With rev-vdW-DF2//r2SCAN+rVV10, we obtain for the reaction N-H* + Hf(NEtMe)4 → N-Hf(NEtMe)3* + HNEtMe (first ligand exchange) on β-Si3N4(0001) substrate with reactive-site densities of 6.0 NH2/nm² and 6.0 NH/nm² (1.50 nm² cell) (remark: not checked against measurements) an adsorption energy before reaction, E(adsorbed) − E(separated) of -0.83 eV, an energy of reaction between isolated reactants and isolated products of -0.45 eV, an E_rxn at the most stable site found (separated products vs. separated reactants) of -0.52 eV and a ΔE_rxn from the separated reactants to the adsorbed products, prior to desorption of -0.20 eV.
With RPBE//r2SCAN+rVV10, we obtain for the etch step (*O)3SiF + COF2(g) → (*O)2SiF2 + *OCOF (COF2 breaking the Si-O back bond) on (101) surface of α-cristobalite SiO2 with 4.9 fluorine atoms per square nanometer (1.63 nm² cell) (remark: not checked against measurements) an E_ads = E(surface + reactant) − E(surface) − E(reactant) of 0.12 eV, a product energy minus the sum of the isolated reactant energies of 1.12 eV and a reaction energy from separated reactants to product at the most favorable site found of 1.06 eV.
Calculations on the reaction Si-H* + GaMe3 → Si-GaMe2* + CH4 (ligand exchange on a hydrogen-ended surface) on H:Si0.5Ge0.5(100)-2×1 (two H per dimer, one on each atom) (1.22 nm² cell) with RPBE//r2SCAN+rVV10 (remark: not checked against measurements; one random arrangement of the alloy) yield an adsorption energy before reaction, E(adsorbed) − E(separated) of 0.36 eV, an energy of reaction between isolated reactants and isolated products of -0.63 eV, a ΔE_rxn from the separated reactants to the adsorbed products, prior to desorption of -0.49 eV and a desorption energy of the gas-phase product of -0.14 eV.
With HSE06-D3(BJ)//r2SCAN+rVV10, we obtain for the ligand transfer F* + Sn(acac)2 → acac* + SnF(acac), which hands acac to a top La atom (originally bonded to 9 F) on LaF3(0001) slab (1.33 nm² cell) (remark: not checked against measurements) an E_ads of the reactant prior to reaction (more negative = stronger binding) of -1.62 eV and a ΔE_rxn (separated reactants → adsorbed products, before desorption) of -1.32 eV.
With RPBE//r2SCAN+rVV10, we obtain for the etch step (*Si)(*SiH)2SiH + HCl(g) → (*Si)(*SiH)2SiCl + H2(g) (HCl replacing H) on H-terminated Si(110) (one H per surface Si atom) (1.25 nm² cell) (remark: not checked against measurements) an E_ads = E(surface + reactant) − E(surface) − E(reactant) of 0.03 eV, an E(separated products) − E(separated reactants) of -0.54 eV and a ΔE (separated reactants → adsorbed products) of 0.44 eV.
Calculations on the reaction SiCl4(g) → SiCl3* + Cl* (dissociative adsorption) at two neighbouring atoms of a step's edge (bare Si and bare Si) on otherwise H-covered 4H-SiC(000-1) with bilayer steps (2.62 nm² cell) with HSE06-D3(BJ)//r2SCAN+rVV10 (remark: not checked against measurements; a structure isn't fully relaxed; its electronic state is in doubt) yield an adsorption energy before reaction, E(adsorbed) − E(separated) of -0.58 eV and a reaction energy with the separated reactants as the zero of energy, to the product of -3.54 eV.
With r2SCAN+rVV10, we obtain for the reaction O-H* + CoCp2 → O-Co(C5H5)* + CpH (first ligand exchange) on hydroxylated α-Al2O3 substrate, (0001) face, bridging OH site density 15.3 nm⁻² (1.37 nm² cell) (remark: not checked against measurements) an adsorption energy before reaction, E(adsorbed) − E(separated) of -0.77 eV and a ΔE_rxn from the separated reactants to the adsorbed products, prior to desorption of 1.10 eV.
Calculations on the etch step PF3(g) → F (on 1 Al) + PF2 (on 1 Al and 1 N) (PF3 breaking its P-F bond) on clean AlN(10-10) surface (0.93 nm² cell) with rev-vdW-DF2//r2SCAN+rVV10 (remark: not checked against measurements) yield an E_ads = E(surface + reactant) − E(surface) − E(reactant) of -0.93 eV and a product energy minus the sum of the isolated reactant energies of -3.26 eV.
With r2SCAN+rVV10, we obtain for the reaction Ge2H6(g) → GeH3* + GeH3* (dissociative adsorption) at the two atoms of one dimer (bare Si and bare Si) on Si(001)-2×1 with H background coverage around the reaction site and one Sn atom just beneath that site (2.36 nm² cell) (remark: not checked against measurements) an adsorption energy before reaction, E(adsorbed) − E(separated) of -0.53 eV and a reaction energy with the separated reactants as the zero of energy, to the product of -2.62 eV.
With ωB97M-V//r2SCAN+rVV10, we obtain for the reaction Ga(CH3)3(g) → Ga(CH3)2* + CH3* (dissociative adsorption) at two atoms of one trimer (bare As and bare As) on clean GaAs(111)B-(2×2) surface (1.66 nm² cell) (remark: not checked against measurements) an adsorption energy before reaction, E(adsorbed) − E(separated) of -0.56 eV and a reaction energy at the most stable site found, from separated reactants to product of -0.97 eV.
With rev-vdW-DF2//r2SCAN+rVV10, we obtain for the ligand transfer F* + SiBr4 → Br* + SiFBr3, which hands Br to a top Hf atom (originally bonded to 5 F and 1 O) on a-HfO2 with an areal fluorine density of 6.7×10¹⁴ cm⁻² (1.19 nm² cell) (remark: not checked against measurements; one patch of a glass that a learned potential made; the surface is metastable, as it has a lower form) an E_ads of the reactant prior to reaction (more negative = stronger binding) of -0.59 eV, an E_rxn, isolated reactants to isolated products of -0.20 eV, a ΔE_rxn (separated reactants → adsorbed products, before desorption) of -0.65 eV and a desorption energy of the volatile product of 0.45 eV.
With RPBE//r2SCAN+rVV10, we obtain for the reaction O-H* + SiH3(NiPr2) → O-SiH3* + HNiPr2 (first ligand exchange) on Ge(100)-(2×1), with one OH and one H on each dimer, and every OH on the same side of the row (1.28 nm² cell) (remark: not checked against measurements) an adsorption energy before reaction, E(adsorbed) − E(separated) of 0.43 eV, an energy of reaction between isolated reactants and isolated products of -0.60 eV and an E_rxn at the most stable site found (separated products vs. separated reactants) of -0.51 eV.